First-principles data

Compound & Symmetry & Case & Theory & Result \\
\hline
orthorhombic Ca3 Ge1 O1 & Imma & - & HSE06 & longest distance from Ca to its first shell of neighbours 2.369 Å \\
orthorhombic Ca1 Co1 In1 & Pnma & under an applied pressure of 1 GPa & r2SCAN & longest distance from Ca to its first shell of neighbours 3.277 Å; change in volume -1.471 % \\
triclinic Ca1 Ge2 O5 & P-1 & - & HSE06 & longest distance from Ca to its first shell of neighbours 2.999 Å \\
monoclinic Ca5 Pt4 & C2/m & +2.25% (001) biaxial strain & r2SCAN & longest distance from Ca to its first shell of neighbours 3.274 Å; strain normal to the (001) plane -2.530 % \\